| Formula | Symmetry | Case | Method | Remark | Result |
|---|---|---|---|---|---|
| Li2Au5 | C2/m | - | PET-OMAD-S (machine-learned potential) | without LO-TO splitting | top zone-centre optical mode 388 cm^-1 |
| LiCr3O8 | Pnnm | neutral O vacancy (site 1 of 3), 48-atom cell | r²SCAN | not the ground state | largest host-atom relaxation distance 0.548 Å |